Simulation summary

rhombohedral Mg2GaAl3O8 [R3m, rhombohedral] | MACE-MPA-0 (machine-learned potential) | E_form -2.90 eV atom⁻¹